First-principles data

a Si vacancy near the interface of SiO2 on 4H-SiC(1-100), 1.9 Å into the 4H-SiC from interface 1, at a site bonded to 4 C
functional: HISS
remark: one site in one model; a metastable level in HSE06; the defect moves or rebonds away from this site; a broken-symmetry spin state; the same calculation in HSE06 missed its lab check
thermodynamic charge-state transition energy (0/-1) measured from the valence band top of 4H-SiC: 2.58 eV